Computed values

At the PBE level, cubic MnCoCuPb (F-43m) shows a cell volume per atom of 15.1 Å^3/atom.
At the PBE level, trigonal Au₂ClBr (P3m1) shows a cell volume per atom of 28.0 Å^3/atom.